Simulation summary

CoIn2 (space group I4/mcm); vdW-DF-cx (remark: doubtful); electronic density of states near the Fermi level (within about 0.2 eV) 0.762 states/eV per atom